First-principles data

Task: estimate the ωB97M-V//ωB97X-D3(BJ) result for the gas-phase dissociative ionization e⁻ + Zr(CH2SiMe3)Cl3 → ZrCl3⁺ + CH2SiMe3 + 2 e⁻ (remark: not checked against measurements).
Answer: thermochemical threshold energy at 0 K 11.05 eV

Task: estimate the r2SCAN-D4//ωB97X-D3(BJ) result for the gas-phase DEA reaction AlH₂(AsH₃) + e⁻ → AlH(AsH₃) + H⁻ (remark: not checked against measurements).
Answer: thermochemical threshold energy at 0 K 1.89 eV

Q: What does ωB97M-V//ωB97X-D3(BJ) give for the gas-phase dissociative ionization e⁻ + BMe2I → BMe2 + I⁺ + 2 e⁻ (remark: not checked against measurements)?
A: The thermochemical threshold energy at 0 K is 14.01 eV.

Q: What does r2SCAN-D4//ωB97X-D3(BJ) give for the gas-phase dissociative ionization e⁻ + dioxane → C4H7O2 (SMILES [CH]1COCCO1) + H⁺ + 2 e⁻ (parent molecule: 1,4-dioxane)?
A: The thermochemical threshold energy at 0 K is 17.48 eV.